GGA-PBEsol gives In$_4$N$_8$Sc$_3$Y (P3m1) (-3% biaxial strain parallel to (11$\bar{2}$0), zero out-of-plane strain) an electron effective mass of 0.22 m0.

GGA-PBE gives GeHf$_5$N$_8$ (R$\bar{3}$m) an electron effective mass of 0.26 m0.

GGA-PBE predicts that Ga$_2$N$_7$Sc$_5$ (R$\bar{3}$m) (+1.5% biaxial strain parallel to (0001), zero out-of-plane strain) has an electron effective mass of 0.40 m0.

rSCAN predicts that Pb2ZrTiO6 (P4/mmm) (started as P4/mmm) (remark: doubtful) has an electron effective mass of 0.79 m0.

GGA-PBE gives W2MoO9 (Cmmm) (-2.4% uniaxial strain along [010]) (remark: doubtful: the gap is so narrow that the bands may be inverted) an electron effective mass of 0.22 m0.

GGA-PBE predicts that HfSnGe2O8 (Cm) has an electron effective mass of 0.34 m0.

GGA-PBE predicts that P$_2$S$_6$Zr (Fdd2) ((100)-plane biaxial strain: -2.4%) (remark: doubtful) has an electron effective mass of 2.00 m0.

GGA-PBE gives Sr4ScNbO8 (C2/m) (remark: doubtful) an electron effective mass of 0.75 m0.

GGA-PBE predicts that a sheet of Ge$_2$S$_5$SbSc (remark: doubtful: the result may have an error that comes from the set-up or the analysis) has an electron effective mass of 1.22 m0.

GGA-PBEsol gives GeO$_8$PbSi$_2$ (C2) an electron effective mass of 0.80 m0.

LDA (VWN) gives CdCl$_6$Cs$_2$Hg (Fm$\bar{3}$m) (remark: doubtful: the gap is so narrow that the bands may be inverted) an electron effective mass of 0.16 m0.

GGA-PBE gives MgO$_{10}$P$_2$Ti$_2$ (P2$_1$/c) (+2.25% shear deformation between [010] and [100]) (remark: doubtful) an electron effective mass of 3.34 m0.

PBEsol+D3(BJ) gives alpha-SnCN$_2$H$_5$I$_3$ (Amm2) an electron effective mass of 0.19 m0.

PBEsol+U gives Sr2HfTiO6 (Pmm2) an electron effective mass of 1.63 m0.

GGA-PBEsol gives CsO (caesium peroxide) (Immm) (ε_[001] = +2%, uniaxial) an electron effective mass of 0.58 m0.

vdW-DF-cx predicts that GeSc$_4$Te$_7$ (P$\bar{3}$m1) ((0001)-plane biaxial strain: -0.8%) has an electron effective mass of 0.62 m0.

GGA-PBE gives Al5NP4 (R3m) an electron effective mass of 0.21 m0.

PBEsol+D3 predicts that Ruddlesden-Popper distrontium stannate (I4/mmm) ((001)-plane biaxial strain: +0.5%) has an electron effective mass of 0.35 m0.

GGA-PBEsol gives AlIn$_4$N$_5$ (C2/m) ((001)-plane biaxial strain: +2%) an electron effective mass of 0.09 m0.

r²SCAN predicts that Zn2SnSiO6 (P21/c) has an electron effective mass of 0.27 m0.

r²SCAN gives CuIn$_5$S$_4$Se$_4$ (Cmm2) an electron effective mass of 0.15 m0.

DFT-LDA predicts that BiCa$_2$O$_6$Ta (I4/m) has an electron effective mass of 0.68 m0.

GGA-PBE predicts that CGe$_2$OS (Cc) ((001)-plane biaxial strain: +1.5%) has an electron effective mass of 0.37 m0.

GGA-PBEsol gives ScGaAl2N4 (Cm) an electron effective mass of 0.29 m0.

GGA-PBEsol predicts that AlGaHfMoO$_8$ (Cm) ((010)-plane biaxial strain: +1.2%) (remark: doubtful) has an electron effective mass of 2.13 m0.

GLLB-SC predicts that O$_6$Sn$_5$Zn (Pmm2) (ε = +2% along [010], all other strain components zero) has an electron effective mass of 0.45 m0.

GGA-PBEsol gives fluorite titanium(IV) oxide an electron effective mass of 0.67 m0. Measurements on TiO2 (anatase, I41/amd) find an electron mass of 1 m_e (smallest effective mass, slightly oxygen-deficient).

GGA-PBEsol predicts that CCsNS (Pnma) (+1% biaxial strain parallel to (001), zero out-of-plane strain) has an electron effective mass of 0.89 m0.

rSCAN gives LaAlO3 (P3m1) an electron effective mass of 0.41 m0.

mBJ predicts that N$_8$SiTi$_5$ (F$\bar{4}$3m) ((001)-plane biaxial strain: -1%) has an electron effective mass of 0.43 m0.

PBE+D3 gives Na2CO3 (C2/m) (+3% uniaxial strain along [001], other dimensions held) an electron effective mass of 0.61 m0.

vdW-DF2 gives AlIn$_2$N$_4$Y (Cm) an electron effective mass of 0.16 m0.